DFT results

We ran r²SCAN+rVV10 on trigonal Ca3 S1 Se2 in No. 164 and found that its mean vibrational wavenumber of the Ca sublattice is 183 cm-1, its mean vibrational wavenumber of the Se sublattice is 134 cm-1 and its mean vibrational wavenumber of the S sublattice is 209 cm-1.
When monoclinic Bi1 Mg2 Na3 O6 in No. 12 is calculated with r²SCAN, the u_rms(Na) along a at 298 K is 0.098 Å, the b-axis RMS displacement of Na at 298 K is 0.097 Å, the 298 K rms displacement ⟨u_c²⟩^(1/2) of sodium atoms is 0.089 Å, the u_rms(Bi) along a at 298 K is 0.054 Å, the b-axis RMS displacement of Bi at 298 K is 0.053 Å and the 298 K rms displacement ⟨u_c²⟩^(1/2) of bismuth atoms is 0.061 Å.
When monoclinic Ag1 In1 Mg1 Se3 in No. 8 is calculated with r²SCAN+rVV10 and r²SCAN, the 46 component of the elastic stiffness tensor in Voigt notation is -5.1 GPa.
When holes in KB5O6(OH)4·2H2O in Aea2 is calculated with HSE06 + spin-orbit coupling (remark: The holes are so heavy that they may hop rather than move in bands, which the calculation assumes), the Seebeck coefficient at 600 K and a carrier concentration of 1e+18 cm⁻³ is 758 μV K⁻¹, the Seebeck coefficient at 600 K and a carrier concentration of 1e+19 cm⁻³ is 560 μV K⁻¹, the Seebeck coefficient at 600 K and a carrier concentration of 1e+20 cm⁻³ is 361 μV K⁻¹ and the Seebeck coefficient at 600 K and a carrier concentration of 1e+21 cm⁻³ is 159 μV K⁻¹.
We ran r²SCAN on SrZn2WN4 in I-42m (remark: signs depend on the cell's orientation) and found that its piezoelectric constant d14 is -3.9 pC/N and its piezoelectric constant d36 is -7.1 pC/N.
When orthorhombic B2 Ba1 Be2 O6 in No. 70 (at 300 kelvin) is calculated with r²SCAN, the heat-carrier mean free path (median) is 7.8 nm, the median v_g (heat carriers) is 2.8 km s⁻¹ and the κ-weighted median phonon relaxation time is 3.4 ps.
When monoclinic Ag1 Cd1 Ga1 Te3 in No. 8 is calculated with r²SCAN+rVV10, the Ag root mean square displacement (1D RMSD) at 298 K is 0.183 Å, the Cd root mean square displacement (1D RMSD) at 298 K is 0.160 Å, the Ga root mean square displacement (1D RMSD) at 298 K is 0.130 Å and the Te root mean square displacement (1D RMSD) at 298 K is 0.135 Å.
When positive charge carriers (holes) in tetragonal Hf3 O10 Sr4 in No. 139 is calculated with HSE06 + spin-orbit coupling, the (S²σ/τ)_max at T = 300 K is 13 ×10¹⁰ W/(m K² s), the (S²σ/τ)_max at T = 600 K is 29 ×10¹⁰ W/(m K² s) and the (S²σ/τ)_max at T = 900 K is 39 ×10¹⁰ W/(m K² s).
We ran r²SCAN + spin-orbit coupling on electrons in monoclinic GeP in C2/m (remark: The undoped crystal's own electrons and holes change the coefficient by 10 μV/K or more up to 10¹⁹ per cm³ at 900 K, and the second set's often at heavier doping and lower temperature too. Those values hang on the gap, and on giving electrons and holes the same relaxation time. r2SCAN usually makes a gap too narrow. HSE06 gives these bands a gap of 1.10 eV) and found that its Seebeck coefficient at 900 K and a carrier concentration of 1e+18 cm⁻³ is -211 μV K⁻¹, its Seebeck coefficient at 900 K and a carrier concentration of 1e+19 cm⁻³ is -486 μV K⁻¹, its Seebeck coefficient at 900 K and a carrier concentration of 1e+20 cm⁻³ is -318 μV K⁻¹ and its Seebeck coefficient at 900 K and a carrier concentration of 1e+21 cm⁻³ is -157 μV K⁻¹.
We ran HSE06 + spin-orbit coupling on electrons in CaMg3Si4O12 in C2 and found that its Seebeck coefficient at 900 K and a carrier concentration of 1e+18 cm⁻³ is -537 μV K⁻¹, its Seebeck coefficient at 900 K and a carrier concentration of 1e+19 cm⁻³ is -340 μV K⁻¹ and its Seebeck coefficient at 900 K and a carrier concentration of 1e+20 cm⁻³ is -158 μV K⁻¹.
We ran r²SCAN and r²SCAN+rVV10 on WTe2 in R3m and found that its n_o is 4.192 and its n (E ∥ c) is 2.805.
When the O 1s photoelectron line of rutile SnO2 in No. 136 is calculated with HSE06, the binding energy relative to the valence band maximum is 526.90 eV.